* Ta((CH3)3CNH2)(NH) adsorbed on N-terminated ε-TaN(10-11): rev-vdW-DF2 nearest surface N distance from adsorbate Ta 2.10 angstrom, shortest bond between an Ta atom of the adsorbate and an Ta atom of the surface 2.69 angstrom, nearest surface Ta distance from adsorbate N 2.17 angstrom, d(C–C) in the adsorbate 1.53 angstrom, max. Ta-N bond length (adsorbate) 2.27 angstrom, C–N bond distance in the adsorbate 1.50 angstrom